DFT results

Y2NS (space group R-3m) was studied in r²SCAN (remark: metallic, and in good metals electrons carry most of the heat), where its B/G ratio equals 1.49, its longitudinal speed of sound equals 6.74 km s⁻¹, its transverse acoustic velocity equals 4.01 km s⁻¹, its average speed of sound equals 4.44 km s⁻¹, its Debye characteristic temperature equals 507 K and its minimum lattice contribution to the thermal conductivity equals 1.2 W m-1 K-1. Within r2SCAN+rVV10, monoclinic La8Sn3Bi3 (space group C2) (remark: metallic, and in good metals electrons carry most of the heat) is found to have a B/G ratio of 1.96, a longitudinal speed of sound of 3.46 km s⁻¹, a transverse acoustic velocity of 1.91 km s⁻¹, an average speed of sound of 2.12 km s⁻¹, a Debye characteristic temperature of 196 K and a minimum lattice contribution to the thermal conductivity of 0.39 W m-1 K-1. Within r2SCAN+rVV10, AgInSiSe4 (space group I-4) is found to have a B/G ratio of 2.54, a longitudinal speed of sound of 3.22 km s⁻¹, a transverse acoustic velocity of 1.64 km s⁻¹, an average speed of sound of 1.84 km s⁻¹, a Debye characteristic temperature of 182 K and a minimum lattice contribution to the thermal conductivity of 0.40 W m-1 K-1. TbV4Fe8 (space group I4/mmm) was studied in r²SCAN (remark: metallic, and in good metals electrons carry most of the heat), where its B/G ratio equals 1.89, its longitudinal speed of sound equals 5.48 km s⁻¹, its transverse acoustic velocity equals 3.06 km s⁻¹, its average speed of sound equals 3.40 km s⁻¹, its Debye characteristic temperature equals 425 K and its minimum lattice contribution to the thermal conductivity equals 1.1 W m-1 K-1. monoclinic Ti3BiTe (space group P21/m) was studied in r²SCAN (remark: metallic, and in good metals electrons carry most of the heat), where its B/G ratio equals 1.69, its longitudinal speed of sound equals 3.87 km s⁻¹, its transverse acoustic velocity equals 2.22 km s⁻¹, its average speed of sound equals 2.47 km s⁻¹, its Debye characteristic temperature equals 264 K and its minimum lattice contribution to the thermal conductivity equals 0.59 W m-1 K-1. orthorhombic K2NaGaP2 (space group Ibam) was studied in r2SCAN+rVV10, where its B/G ratio equals 1.61, its longitudinal speed of sound equals 4.50 km s⁻¹, its transverse acoustic velocity equals 2.62 km s⁻¹, its average speed of sound equals 2.91 km s⁻¹, its Debye characteristic temperature equals 296 K and its minimum lattice contribution to the thermal conductivity equals 0.64 W m-1 K-1. SrBi4Cu3O12 (space group Im-3) was studied in r²SCAN (remark: metallic, and in good metals electrons carry most of the heat), where its B/G ratio equals 2.46, its longitudinal speed of sound equals 5.29 km s⁻¹, its transverse acoustic velocity equals 2.72 km s⁻¹, its average speed of sound equals 3.04 km s⁻¹, its Debye characteristic temperature equals 382 K and its minimum lattice contribution to the thermal conductivity equals 1.1 W m-1 K-1. Within r²SCAN, orthorhombic MgSeO3 (space group Pnma) is found to have a B/G ratio of 1.52, a longitudinal speed of sound of 6.32 km s⁻¹, a transverse acoustic velocity of 3.74 km s⁻¹, an average speed of sound of 4.15 km s⁻¹, a Debye characteristic temperature of 549 K and a minimum lattice contribution to the thermal conductivity of 1.5 W m-1 K-1. Ca3LaIr2 (space group C2/m) was studied in r²SCAN (remark: metallic, and in good metals electrons carry most of the heat), where its B/G ratio equals 2.42, its longitudinal speed of sound equals 3.35 km s⁻¹, its transverse acoustic velocity equals 1.73 km s⁻¹, its average speed of sound equals 1.94 km s⁻¹, its Debye characteristic temperature equals 194 K and its minimum lattice contribution to the thermal conductivity equals 0.43 W m-1 K-1. rhombohedral Sr3CdIrO6 (space group R-3c) was studied in r²SCAN, where its B/G ratio equals 2.48, its longitudinal speed of sound equals 5.03 km s⁻¹, its transverse acoustic velocity equals 2.58 km s⁻¹, its average speed of sound equals 2.89 km s⁻¹, its Debye characteristic temperature equals 355 K and its minimum lattice contribution to the thermal conductivity equals 0.97 W m-1 K-1. Within r2SCAN+U, monoclinic Cu2NiF9 (space group C2) is found to have a B/G ratio of 1.41, a longitudinal speed of sound of 5.86 km s⁻¹, a transverse acoustic velocity of 3.54 km s⁻¹, an average speed of sound of 3.92 km s⁻¹, a Debye characteristic temperature of 496 K and a minimum lattice contribution to the thermal conductivity of 1.3 W m-1 K-1. Rh2Ga5 (space group C2/c) was studied in r²SCAN (remark: metallic, and in good metals electrons carry most of the heat), where its B/G ratio equals 1.92, its longitudinal speed of sound equals 4.80 km s⁻¹, its transverse acoustic velocity equals 2.66 km s⁻¹, its average speed of sound equals 2.96 km s⁻¹, its Debye characteristic temperature equals 351 K and its minimum lattice contribution to the thermal conductivity equals 0.89 W m-1 K-1. monoclinic Ba3Ta2S8 (space group P2/m) was studied in r2SCAN+rVV10, where its B/G ratio equals 2.39, its longitudinal speed of sound equals 3.76 km s⁻¹, its transverse acoustic velocity equals 1.95 km s⁻¹, its average speed of sound equals 2.18 km s⁻¹, its Debye characteristic temperature equals 222 K and its minimum lattice contribution to the thermal conductivity equals 0.50 W m-1 K-1. tetragonal Sr2NiRh3Ga4 (space group P-4m2) was studied in r²SCAN (remark: metallic, and in good metals electrons carry most of the heat), where its B/G ratio equals 3.20, its longitudinal speed of sound equals 4.44 km s⁻¹, its transverse acoustic velocity equals 2.08 km s⁻¹, its average speed of sound equals 2.35 km s⁻¹, its Debye characteristic temperature equals 263 K and its minimum lattice contribution to the thermal conductivity equals 0.68 W m-1 K-1. Within r2SCAN+U, monoclinic SrLaMnNbO6 (space group Pc) is found to have a B/G ratio of 2.27, a longitudinal speed of sound of 6.29 km s⁻¹, a transverse acoustic velocity of 3.31 km s⁻¹, an average speed of sound of 3.70 km s⁻¹, a Debye characteristic temperature of 466 K and a minimum lattice contribution to the thermal conductivity of 1.3 W m-1 K-1. hexagonal Ba3Sr3As4P2 (space group P-62m) was studied in r2SCAN+rVV10, where its B/G ratio equals 1.95, its longitudinal speed of sound equals 4.00 km s⁻¹, its transverse acoustic velocity equals 2.21 km s⁻¹, its average speed of sound equals 2.46 km s⁻¹, its Debye characteristic temperature equals 230 K and its minimum lattice contribution to the thermal conductivity equals 0.46 W m-1 K-1.